Calculated properties

The (20-1) surface of Cu2HfSe3 (space group C2/m) was studied in r2SCAN+rVV10, where its surface energy per unit area equals 0.38 J m⁻². Within r2SCAN meta-GGA, the (1 3 1) face of Sc6SeS5 (space group C2/m) is found to have a surface energy per unit area of 0.62 J m⁻². The (2 2 1) face of L12 HfIr3 was studied in r2SCAN meta-GGA, where its surface energy per unit area equals 2.92 J m⁻². The (2 1 0) face of SrZnSnSe4 (space group Fdd2) was studied in r2SCAN+rVV10, where its surface energy per unit area equals 0.51 J m⁻².